DFT-r2SCAN gives Ag5AuTe3 in C2/c a N(E_F) of 0.039 per eV per atom.
DFT-r2SCAN gives CaLaPdGa in Amm2 a N(E_F) of 0.85 per eV per atom.
DFT-r2SCAN predicts that Mn5Sb in Cmmm has a N(E_F) of 0.65 per eV per atom.
r²SCAN+rVV10 predicts that ZnScTe in R-3m has a N(E_F) of 0.25 per eV per atom.
DFT-r2SCAN predicts that NbZn15 in P-6m2 has a N(E_F) of 0.40 per eV per atom.
DFT-r2SCAN predicts that NiMnTe3 in R-3 has a N(E_F) of 0.61 per eV per atom.
DFT-r2SCAN predicts that Ti2PdCu2 in P4/nmm has a N(E_F) of 0.41 per eV per atom.
DFT-r2SCAN gives ScTiCoIr in F-43m a N(E_F) of 0.35 per eV per atom.
DFT-r2SCAN gives Au3Sn2Ge in Cmc21 a N(E_F) of 0.40 per eV per atom.
DFT-r2SCAN gives MoAs4 in C2/c a N(E_F) of 0.14 per eV per atom.
DFT-r2SCAN predicts that Mg8IrBi2 in C2/m has a N(E_F) of 0.28 per eV per atom.
DFT-r2SCAN gives Zr2Fe15Al2 in R-3m a N(E_F) of 0.65 per eV per atom.